Simulation summary

In2Ga2BAs5 [I-4m2], Si substituting for B, 1 in 5 by DFT (LDA) (remark: doubtful: it includes the strain energy of another functional's geometry) → substitution energy -1.52 eV
Al8IrNi2PtRu4 [No. 42] by DFT-PBEsol → density of electronic states g(E) within roughly 0.4 eV on either side of the Fermi level 0.293 states/eV per atom, enthalpy of mixing ΔH_mix from the Pmm2 end members Ru2PtNiAl4 and Ru2IrNiAl4 1.279 meV per atom
CdHg3Se2Te2 [R3m], (11-20) surface, 11.2 Å film by r2SCAN+SOC (remark: doubtful: it includes the strain energy of another functional's geometry) → surface energy σ 0.18 J m⁻²
Cu2FePt3 [No. 65] by PBEsol+DMFT → calculated energy band gap 0.00 eV
vanadium(IV) oxyfluoride [No. 14] by DFT-HSE06 → calculated occupied-unoccupied gap 3.173 eV, highest spin moment of any atom 0.807 μ_B
La5NiTe2 [No. 55], (010) surface, thickness t = 18.8 Å by DFT (LDA) → density of electronic states g(E) within roughly 0.2 eV on either side of the Fermi level 1.253 states/eV per atom
Br6Cs2FeNa [No. 139], neutral Br vacancy, 30-atom host supercell by DFT-HSE06 (remark: not the ground state) → calculated occupied-unoccupied gap 0.747 eV, total spin moment per cell 14 μ_B, highest spin moment of any atom 4.120 μ_B
AgRuTi4 [No. 123], (110) surface, thickness t = 4.2 Å by DFT-HSE06 (remark: doubtful: it includes the strain energy of another functional's geometry) → surface energy σ 2.12 J m⁻²